Calculations on the (10-10) surface of Sr3Ru(CN)3 in P63/m (ending in N over Sr) with r²SCAN yield a WF of 2.7 eV.
Calculations on the (100) surface of LaIr4B4 in P42/n (ending in La over Ir) with r²SCAN yield a WF of 2.3 eV.
With r2SCAN+rVV10, we obtain for the (011) surface plane of Ba₂OSnSr in No. 74 (terminated by a half-occupied layer of O, with 2 Ba beneath) a WF of 2.5 eV.
With r²SCAN, we obtain for the (101) surface plane of BiNi₂Y₅ in No. 140 (Y-terminated, with Ni beneath) a WF of 2.9 eV.
Calculations on the (10-11) surface of CaVO3 in R-3c (ending in CaO over O) with r²SCAN yield a WF of 2.9 eV.
With r²SCAN, we obtain for the (100) surface plane of FeZr₃ in No. 12 (Zr-terminated, with 2 Zr beneath) a WF of 3.7 eV.
With r²SCAN, we obtain for the (011) surface plane of AuCaSi in No. 44 (Au-terminated, with Ca beneath) a WF of 2.8 eV.
Calculations on the (001) surface of Tm2NiSn6 in Cmmm (ending in NiSn4 over Tm2Sn2) with r²SCAN yield a WF of 4.6 eV.
With r²SCAN, we obtain for the (001) surface plane of Ga₁₀IrLa₂ in No. 139 (Ga-terminated, with 2 Ga beneath) a WF of 4.2 eV.
With r²SCAN, we obtain for the (112̄0) surface plane of Al₉BaFe₂ in No. 191 (terminated by 2 Al, with BaFe₂Al₃ beneath) a WF of 3.6 eV.
Calculations on the (101) surface plane of CSi₃ in No. 115 (Si-terminated, with Si and SiC beneath) with r²SCAN yield a WF of 4.6 eV.
With r²SCAN, we obtain for the (100) surface of Ir4Si5 in P21/m (ending in Si over IrSi) a WF of 4.6 eV.
With r²SCAN, we obtain for the (111) surface of ScCo3C in Pm-3m (ending in half a plane of C over ScCo3) a WF of 4.2 eV.
Calculations on the (001) surface plane of As₃GeInZn in No. 8 (Zn-terminated, with As beneath) with r2SCAN+rVV10 yield a WF of 3.8 eV.
Calculations on the (10-11) surface of MgHf2Rh4Zn in R-3m (ending in Rh over Hf, Rh and Zn) with r²SCAN yield a WF of 3.8 eV.
With r²SCAN, we obtain for the (101̄1) surface plane of Co₃IrZr₂ in No. 166 (terminated by a half-occupied layer of Co, with Zr beneath) a WF of 3.3 eV.